Computed values

[ωB97M-V//ωB97X-D3(BJ)] the gas-phase dissociation GaMe(OH2)⁺ → GaMe + H2O⁺ (remark: not checked against measurements): ΔE of dissociation at 0 K = 5.70 eV
[ωB97M-V//ωB97X-D3(BJ)] gaseous CH3CH2SCH2CH2 (remark: not checked against measurements): adiabatic ionization energy (AIE) including structural rearrangement of the cation = 6.06 eV
[r²SCAN with semicore states] am-InGaZnO₄, O atom (bonded to 1 Ga and 2 Zn at 1.87 to 1.91 Å), defect-free, quenched sample 2 (remark: such values missed their lab check; a learned potential made the glass): NQCC C_Q for ¹⁷O = 4.86 MHz
[RPBE//r²SCAN+rVV10] F-covered Al(111) at a coverage of 4.8 F atoms/nm², starting from the clean surface, reaction F(g) → F(surface), 0.83 nm² cell (remark: r2SCAN+rVV10 missed its lab check; a rebuilt layer, which a real surface needn't reach): mean differential reaction energy over the range from zero to this coverage = -5.04 eV
[r²SCAN+rVV10//rev-vdW-DF2] CH₃CH₂C adsorbed on (101̄1)-oriented ε-TaN terminated by nitrogen atoms (remark: the same calculation in rev-vdW-DF2 missed its lab check): formation energy w.r.t. CH₄(g) + H₂(g) = 1.44 eV
[PBE0-D3(BJ)/SMD//B3LYP-D4 with 12 explicit outer waters] aqueous equilibrium [SiO(OH)3]⁻ + C2H4O2 ⇌ [Si(C2H3O2)(OH)4]⁻, ligand, in any protonation state: acetate (remark: not checked against measurements, and ωB97M-V/SMD's mean absolute error on binding constants is 1.8 log units): log K value for the reaction at 25 °C = -3.9
[r²SCAN+rVV10] pseudomorphic platinum on a bare TiN (100) surface (remark: this method missed its lab check on wetting): differential formation energy per atom of monolayer 1, unstrained bulk metal reference (wetting if negative) = 0.80 eV, incremental formation energy per atom of layer 2 vs. unstrained bulk metal = 0.30 eV, incremental formation energy per atom of layer 3 vs. unstrained bulk metal = 0.15 eV, Δγ = (E_ML/sub − E_sub − N E_bulk)/A = 1.44 J m-2, −E_ads per atom for the first monolayer, relative to free atoms (positive = bound) = 5.31 eV
[B2GP-PLYP-D3(BJ)//ωB97X-D3(BJ)] gas-phase dissociative ionization e⁻ + Si(nPr)Cl3 → Si(nPr)Cl2 + Cl⁺ + 2 e⁻ (remark: not checked against measurements): 0 K thermochemical limit for the reaction = 17.62 eV
[r²SCAN+rVV10] WF₆ adsorbed on the clean Ta(110) surface, coverage 0.81 per nm², intact (remark: at best metastable, as a reacted form is lower in r2SCAN+rVV10): total Bader charge summed over the adsorbate atoms, net of nuclear charge = -1.41 e, Δφ upon adsorption = 0.28 eV, adsorbate magnetic moment, Hirshfeld spin analysis, magnitude = 1.61 μ_B
[DFT-PBEsol] MgO in the rock-salt structure with Be occupying 1 of the 16 Mg sites in the cell, (111) film clamped to the lattice of TiN, space group Cm, pseudocubic axes a ≤ b ≤ c (remark: the same calculation in r2SCAN+rVV10 missed its lab check; r2SCAN+rVV10 missed a lab check of how strain shifts anatase's soft mode): frequency of the a-polarised soft phonon = 372 cm^-1, soft-mode frequency along the b axis = 372 cm^-1, frequency of the soft mode polarized along c = 372 cm^-1, soft-mode fraction of the ionic dielectric tensor component ε_ion,aa = 0.14, relative contribution of the soft mode to the lattice dielectric constant along b = 0.14, soft-mode share of the c-axis lattice permittivity = 0.14
[rev-vdW-DF2] Zn-doped stepped Rh(211) (one dopant atom on the Rh site 4.5 Å below the surface): Δz of Zn from the topmost clean-surface atoms (positive outward) = -4.55 angstrom, off-site relaxation distance of zinc = 0.01 angstrom, shortest Zn–Rh distance = 2.68 angstrom, Zn Bader charge = 0.45 e, max. host atom displacement = 0.02 angstrom
[RPBE//r²SCAN+rVV10] α-AlF3(01-12) at its fivefold site, reaction Al(Me2amd)2* + F* + H(Me2amd)(g) → Al(Me2amd)3* + HF(g) (Me2amd = N,N'-dimethylacetamidinate) at a top Al atom (originally bonded to 5 F), 1.92 nm² cell (remark: not checked against measurements; a state may be metastable): ΔE_uptake of the ligand = 2.22 eV
[ωB97M-V//r²SCAN+rVV10] amorphous SiO2 with 4.1 OH per nm², carrying the product of O-H* + Ru(dmpd)2 → O-Ru(dmpd)* + Hdmpd, reaction Ru(dmpd)* + H2 → RuH* + Hdmpd, 1.45 nm² cell (remark: not checked against measurements; a spin crossing wasn't calculated; one patch of a glass that a learned potential made; the precursor's own reaction is doubtful; the slab has a lower form): energy barrier with respect to the adsorbed state = 0.42 eV, apparent barrier (transition state vs. separated reactants) = -0.20 eV
[HSE06 ΔSCF on r²SCAN+rVV10 geometries] bare Si(100) in the p(2×2) buckled-dimer reconstruction, B atom (in BCl2; bonded to 2 Cl, and to Si of the surface) of reacted BCl3 (split into BCl2 (on Si) and Cl (on Si)), coverage 0.85 per nm² (remark: its lab check passed, but had no case like this; other products may be lower; less sure, as electrons probably drifted into a level that the hole pulls down): boron 1s ionisation energy referred to the adsorbate-free surface's vacuum level after calibration against a single measured line = 196.21 eV
[LC-ωPBE-D3(BJ)/SMD//B3LYP-D4] Si-Si cleavage reaction between F⁻(aq) and the Si(OH)₃-SiH₃ cluster model of silicon, no further explicit waters, etchant at 1 mol/L, associative path (remark: this method missed its lab check; with so few waters the separated reactants lie too high, so the etchant seems too reactive): ΔG_RC relative to isolated reactants (T = 25 °C) = -38.9 kJ mol⁻¹, activation free energy from the separated reactants to the first transition state (Si–F bond formation) at 25 °C = -15.6 kJ mol⁻¹, ΔG(INT1, adduct) at 25 °C relative to separated reactants = -40.2 kJ mol⁻¹, free energy of the second transition state (Si–Si bond breaking) with respect to the isolated reactants at 25 °C = -16.9 kJ mol⁻¹, Gibbs free energy of the second intermediate (bond cleaved, new group on the central atom) relative to the separated reactants at 25 °C = -28.5 kJ mol⁻¹, free energy of the H-transfer transition state TS3 relative to the isolated reactants at 25 °C = -30.9 kJ mol⁻¹
[rev-vdW-DF2] single Ti-for-Si substitution in the terminating Si plane of IrSi(011), axes b < a < c (remark: this method missed its lab check on pure metals): E_sub (Ti replacing Si, solid Ti and Si as references) = 0.23 eV
[DFT-PBEsol] Ruddlesden-Popper Sr4Ti3O10, (001) film at +1% biaxial strain, space group Fmm2 (remark: not checked against measurements; its symmetry isn't settled; a negative frequency is imaginary): frequency of the lowest optical mode at Γ in the 34-atom cell without LO-TO splitting = -20 cm^-1, highest optical phonon frequency at q = 0 (34-atom cell, no non-analytical correction) = 808 cm^-1
[rev-vdW-DF2//PBE0-D3(BJ)] the gas-phase reaction Al(N(CH3)2)2(dmap) → Al(CH3N(CH2)CH2CH(CH3)O)(N(CH3)2) + HN(CH3)2, dmap: 1-dimethylamino-2-propoxide (remark: not checked against measurements): ΔH_298K of reaction = 180.1 kJ mol⁻¹
[DFT-PBEsol] RuAl [Pm-3m], in compression along [110], other stresses relaxed: compressive Cauchy stress at a compressive strain of 0.8% = 2.44 GPa, compressive Cauchy stress at a compressive strain of 2% = 6.23 GPa, compressive Cauchy stress at a compressive strain of 4% = 12.8 GPa, compressive Cauchy stress at a compressive strain of 6% = 19.7 GPa, compressive Cauchy stress at a compressive strain of 8% = 26.2 GPa, compressive Cauchy stress at a compressive strain of 10% = 31.5 GPa
[HSE06 + transition-state theory with a kT/h prefactor] Si DB with three O nearest neighbours near the interface of SiO₂/4H-SiC, polar faces, 4.6 Å into the amorphous SiO2 from interface 1, the Si face, (0001), of 4H-SiC against SiO2, total charge 0, reaction: Si• + HCl → Si-Cl + H (remark: one path at one site in one model; a higher saddle may be missing; not checked against measurements): log₁₀ of the forward reaction rate (s⁻¹) including zero-point energy at 125 °C = 8.7, log₁₀ of the forward reaction rate (s⁻¹) including zero-point energy at 400 °C = 10.7, log10 of the ZPE-corrected reverse rate constant in s⁻¹ at 125 °C = 4.6, log10 of the ZPE-corrected reverse rate constant in s⁻¹ at 400 °C = 8.2
[DFT-PBEsol] Au_2 on ML 1T-HfS₂, lowest form found, unreacted with the surface (remark: the same calculation in r2SCAN+rVV10 missed its lab check): energy per atom above the bulk-metal reference = 1.68 eV, average binding energy per atom of the supported cluster, free-atom reference (positive = bound) = 2.05 eV
[r²SCAN+rVV10//rev-vdW-DF2] H loss from cyclo[CH₂CH₂CH₂CH₂CHCH]* to the surface, giving cyclo[CH₂CH₂CH₂CHCHCH]* + H*, on N/Ti-terminated TiN(100) (remark: the same calculation in rev-vdW-DF2 missed its lab check): activation barrier relative to the adsorbed reactant = 1.21 eV, transition-state energy relative to the gas-phase reactant = 0.41 eV
[RPBE//r²SCAN+rVV10] β-Si₃N₄(0001) with mixed NH₂ (6.0 per nm²) and NH (6.0 per nm²) termination, reaction N-H* + HfCp(NMe2)3 → N-Hf(C5H5)(NMe2)2* + HNMe2 (first ligand exchange), 1.50 nm² cell (remark: r2SCAN+rVV10 missed its lab check on barriers; includes a rearrangement after desorption): overall reaction barrier, maximum energy rise from any state to a subsequent state, including product desorption = 2.59 eV
[r²SCAN+rVV10] polar orthorhombic (Pca21) HfO2, clamped to the polar phase's (001) plane at -3% biaxial strain, in its own lowest orientation: crystal volume per cation-sublattice site = 32.63 Å³, in-plane film stress, averaged over the two in-plane directions (tensile > 0) = -5.0 GPa
[DFT (LDA)] polar orthorhombic (Pca21) Hf0.5Zr0.5O2 with Sn on 6.25% of the cation sites and uncompensated vacancies on 3.12% of the O sites, stress-free, one quasi-random Hf15Zr15Sn2O62 cell, uniform polarization reversal with the polar and spacer layers swapping roles (remark: not checked against measurements): switching barrier E_b = 64.7 meV per formula unit, energy difference between the reversed and initial states at fixed dopant positions = 44.9 meV per formula unit, spontaneous polarisation along c, taken as half the switched charge = 51.9 μC/cm2
[ωB97M-V/SMD//B3LYP-D4] the second transition state in the aqueous cleavage of the Si-N bond of Si(OH)3-NHSi(OH)3 (a cluster model of silicon nitride) by HF, 3 further explicit waters, etchant at 1 mol/L, associative path; at this point: Si-N breaks: Si-N Wiberg bond order (bond to the leaving group) = 0.20, IAO-derived charge of the silicon center = 1.94 e, IAO charge on the leaving N = -1.01 e
[optB88-vdW//rev-vdW-DF2] splitting of surface-bound CH₃CCHC into surface-bound CH₂CCHC and one hydrogen adatom on the nickel/silicon-terminated (010) face of NiSi (b the shortest axis, c the longest) (remark: not checked against measurements): reaction energy with each species adsorbed separately = 0.24 eV
[B2GP-PLYP-D3(BJ)//ωB97X-D3(BJ)] gas-phase dissociative electron attachment e⁻ + PtHMe3 → PtHMe2 + CH3⁻ (remark: not checked against measurements): 0 K thermochemical limit for the reaction = 1.92 eV
[r²SCAN-D4/SMD//B3LYP-D4] water-induced Si–O bond scission in aqueous Si(OH)₃-OSiH₃ (a molecular model of SiO₂), 1 further explicit water, in pure water, an alternative to the lowest path found, associative path (remark: this method missed its lab check): free energy of activation ΔG_act (25 °C, max. rise from reactants or any prior minimum) = 104.5 kJ mol⁻¹
[ωB97M-V//ωB97X-D3(BJ)] gas-phase ion-pair formation e⁻ + AlMe(NH2) → Al(NH2)⁺ + CH3⁻ + e⁻ (remark: not checked against measurements): 0 K thermochemical limit for the reaction = 9.96 eV
[DFT-PBEsol] (Mg, Sn)-codoped w-AlN with Mg on 12.5% and Sn on 12.5% of cation sites, stress-free, one quasi-random Al36Mg6Sn6N48 cell: v_L along c at constant D = 9.16 km s⁻¹
[DFT-PBEsol] 90° (1 0 1)/(1 1 2̄) asymmetric grain boundary in MnP-type RhSi (remark: not checked against measurements): GBE = 0.92 J m-2